At the PBE level, tetragonal C1 Ge1 Si2 (P-4m2, no. 115) (biaxial ε_∥ = +1%, (001) plane) shows a lowest ω_opt(Γ) (< 0 if imaginary) of 147.5 1/cm.
According to LDA, tetragonal Mg1 O2 Zn1 (P-4m2, no. 115) (remark: doubtful) has a lowest ω_opt(Γ) (< 0 if imaginary) of 196.6 1/cm.
According to Stillinger-Weber (force field), Hg2SSe (Cm) has a lowest ω_opt(Γ) (< 0 if imaginary) of 48.66 1/cm.
At the PBE level, trigonal Al1 Ga1 In1 Sb3 (P3m1, no. 156) (biaxial ε_∥ = +0.5%, (0001) plane) shows a lowest ω_opt(Γ) (< 0 if imaginary) of 34.86 1/cm.
According to PET-MAD-S 1.6 (machine-learned potential), InAlSb2 (P-4m2) (-1% uniaxial strain along [100]) has a lowest ω_opt(Γ) (< 0 if imaginary) of 47.61 1/cm.
At the PBEsol level, orthorhombic Bi3 Ga1 In2 (Imm2, no. 44) shows a lowest ω_opt(Γ) (< 0 if imaginary) of 25.17 1/cm.
According to r2SCAN+rVV10, 2H-MoTe2 (P6_3/mmc, no. 194) (+1.2% uniaxial strain parallel to [1-100]) has a lowest ω_opt(Γ) (< 0 if imaginary) of 23.44 1/cm.
According to PBEsol, tetragonal F2 O5 Pb3 Sc2 (I4/mmm, no. 139) has a lowest ω_opt(Γ) (< 0 if imaginary) of -106.3 1/cm.